First-principles data

Task: estimate the RPA, on RPBE's structures result for a (10-14)-oriented surface of HfZrC$_2$ [R-3m, No. 166] (sites: 1).
Answer: adsorption energy of H in the RPA -0.50 eV, adsorption energy of Cl in the RPA -0.76 eV and adsorption energy of H less that of Cl in the RPA 0.26 eV

Q: What does r2SCAN meta-GGA give for CsZr$_6$Se$_8$ [P-3, No. 147]?
A: The volume is 24.0 Å³/atom.

Q: What does LAK give for MgZnSi$_2$P$_4$ [I-4, No. 82]?
A: The volume is 20.2 Å³/atom.

Q: What does r2SCAN meta-GGA give for Ca$_6$MgO$_7$ [R-3m, No. 166]?
A: The formation energy is -3.15 eV/atom.

Task: estimate the r2SCAN meta-GGA result for a (0001)-oriented surface of LaCo$_2$Al$_9$ [P6/mmm, No. 191] (remark: perhaps lowered by a distortion).
Answer: surface energy 0.86 J/m2

Task: estimate the r2SCAN meta-GGA result for Sc2BiO [P4/nmm].
Answer: density 6.97 g/cm³, energy above competing phases 52 meV/atom, cohesive energy 5.30 eV/atom and states at Fermi level 0.46 per eV per atom

Q: What does HSEsol give for LiNiSb [F-43m, No. 216]?
A: The net magnetic moment is 0.00 μB/atom.

Task: estimate the r2SCAN meta-GGA result for Y$_3$Ir [Pnma, No. 62].
Answer: volume 27.2 Å³/atom

Task: estimate the HSEsol result for Tl$_2$Mg$_{12}$Zn$_{12}$Te$_{13}$Se$_{13}$ [P1, No. 1].
Answer: volume 27.7 Å³/atom

Q: What does HSE06 hybrid DFT give for Ca$_3$Sn$_2$As$_2$Se$_2$ [P-3m1, No. 164]?
A: The computed least direct gap is 0.59 eV and the computed band gap with spin-orbit coupling is 0.46 eV.

Q: What does r2SCAN meta-GGA give for a (100)-oriented surface of NaCuBeSnS$_4$ [I-4, No. 82]?
A: The ionization energy is 5.32 eV.

Task: estimate the r²SCAN+U result for a (010)-oriented surface of Ca$_2$FeCrO$_5$ [Pmc2$_1$, No. 26] (on: anion).
Answer: adsorption energy of H on an anion -0.99 eV